First-principles data

CaVO3 in C2/c, #15
functional: hybrid DFT (HSE06)
calculated bandgap energy: 1.56 eV

ordered Cs2Ga2.5Al0.5 in C2, #5
functional: DFT (r2SCAN)
per-atom electron population of the occupied Cs(5p) states: 6.0
occupied Cs 5p band centre relative to the VBM: -10.22 eV
per-atom electron population of the occupied Ga(4s) states: 1.3
occupied Ga 4s band centre relative to the VBM: -5.14 eV
per-atom electron population of the occupied Ga(4p) states: 2.2
occupied Ga 4p band centre relative to the VBM: -1.97 eV

Ba2Au6AlSi in Immm, #71
functional: DFT (r2SCAN)
per-atom electron population of the occupied Si(3p) states: 3.3
band center ε_3p − EF of occupied Si states: -4.12 eV

TlTbSe2 in R-3m, #166
functional: r2SCAN+rVV10
remark: 4f levels left out
E_above_hull: 0.0 meV/atom
crystal density: 7.56 g/cm3
formation energy per atom including spin-orbit coupling: -1.575 eV/atom
measured: TlTbSe2 (monoclinic): density = 7.22 g/cm³ (X-ray)

pyrochlore Hg2Mn2SF6
functional: r2SCAN+U
pressure coefficient of the band gap dE_g/dP: 38.3 meV/GPa
calculated derivative of the band gap with respect to ln V: -3.43 eV
calculated change in the smallest direct energy gap per unit volumetric strain: -3.43 eV
volume scaling exponent of the magnetic moment: 0.04
bulk modulus: 89.5 GPa

LiTi2CoIr2Al2 in P-4m2, #115
functional: DFT (r2SCAN)
EFG Vzz (Li): 0.00 ×10²¹ V/m²
EFG Vzz (Ti): -1.59 ×10²¹ V/m²
(Vxx − Vyy)/Vzz at the Ti site: 0.98
absolute value of eQV_zz/h at the titanium nucleus: 9.48 MHz
position of the highest-frequency peak in the titanium NQR spectrum: 1.82 MHz
EFG Vzz (Co): 0.07 ×10²¹ V/m²

Cu4Ga3 in R-3, #148
functional: DFT (r2SCAN)
free-carrier plasma frequency: 6.58 eV
root mean square (RMS) electron velocity on the Fermi surface: 9.15 ×10⁵ m/s
product of resistivity and mean free path: 11.3 ×10⁻¹⁶ Ω m²
ħω_p,min: 6.48 eV
highest plasma frequency ωp in any direction: 6.77 eV
product of resistivity and electron mean free path along the most favourable axis: 10.3 ×10⁻¹⁶ Ω m²

K5Bi2F12 in C2/m, #12
functional: DFT (r2SCAN)
free-carrier plasma frequency: 0.62 eV
root mean square (RMS) electron velocity on the Fermi surface: 1.12 ×10⁵ m/s
product of resistivity and mean free path: 156 ×10⁻¹⁶ Ω m²
ħω_p,min: 0.12 eV
highest plasma frequency ωp in any direction: 0.97 eV
product of resistivity and electron mean free path along the most favourable axis: 68.2 ×10⁻¹⁶ Ω m²

Hf2CoAl3 in P63/mmc, #194
functional: DFT (r2SCAN)
CIE L*: 78
a* value: -1
CIELAB yellow-blue coordinate b*: 3
chroma in the CIE L*a*b* colour space: 3

PbBi6O4(PO4)4 in P-1, #2
functional: DFT (r2SCAN)
E_above_hull: 0.0 meV/atom
crystal binding energy relative to isolated atoms: 4.75 eV/atom
crystal density: 7.38 g/cm3
formation energy per atom including spin-orbit coupling: -1.836 eV/atom

Cr3CAs in Cmcm
functional: DFT (r2SCAN)
elastic shear modulus: 81.6 GPa
Young's modulus E: 197 GPa
Poisson coefficient: 0.20
crystal density: 6.41 g/cm3
bulk modulus: 109 GPa
universal elastic anisotropy (AU): 0.26

Ca4Ag3Au in P4/mmm, #123
functional: DFT (r2SCAN)
DOS(EF) (with SOC): 0.75 per eV per atom

ordered Hf0.5Ti0.5Ni2 in F-43m, #216
functional: DFT (r2SCAN)
formation energy: -0.40 eV/atom

Pd14ZnBi in P4/mmm
functional: DFT (r2SCAN)
product of resistivity and electron mean free path along the least favourable axis: 11.8 ×10⁻¹⁶ Ω m²

Pd4Pt2Au3 in C2/m, #12
functional: DFT (r2SCAN)
per-atom electron population of the occupied Pd(4d) states: 9.3
band center ε_4d − EF of occupied Pd states: -2.26 eV
per-atom electron population of the occupied Pt(5d) states: 9.0
band center ε_5d − EF of occupied Pt states: -2.68 eV
per-atom electron population of the occupied Au(5d) states: 9.7
band center ε_5d − EF of occupied Au states: -4.07 eV

Zr6AlC4 in Cmcm, #63
functional: DFT (r2SCAN)
formation energy: -0.86 eV/atom